First-principles data

Calculations on F₆MgTi (space group C2/m, No. 12) with DFT (LDA) (remark: doubtful) yield an electron effective mass m* of 6.89 mₑ.

With PET-MAD-S 1.6 (machine-learned potential), we obtain for La₅Rh₂ScZn₄ (space group I4mm, No. 107) (remark: doubtful: the cell and its end members may not have kept one structure) an energy relative to the composition-weighted average of Sc₃RhZn₂ and La₃RhZn₂ in their P4/mmm forms of 30.18 meV/atom.

Calculations on NbVW (space group Imma) with DFT-HSE06 yield an electronic DOS in a window of about ±0.2 eV centered on the Fermi energy of 0.377 states/eV per atom, a Hill shear modulus of 97.41 GPa, a polycrystalline Young's modulus (Hill) of 257.5 GPa, a Poisson's ratio (Hill) of 0.322, a longitudinal acoustic velocity (polycrystalline average) of 5.730 km/s and a polycrystalline shear wave velocity of 2.938 km/s.

With OFR2, we obtain for TaTe (space group P6̄m2, No. 187) an electronic DOS in a window of about ±0.4 eV centered on the Fermi energy of 0.679 states/eV per atom.